{"compound": "amorphous In-Ga-Zn oxide (In:Ga:Zn = 1:1:2)", "system": "O atom (bonded to 1 Ga and 2 Zn at 1.82 to 1.94 Å), defect-free, quenched sample 7", "method": "r²SCAN", "remark": "such values missed their lab check; a learned potential made the glass", "¹⁷O quadrupole coupling constant (C_Q) [MHz]": 5.44, "electric-field-gradient (EFG) asymmetry η": 0.51}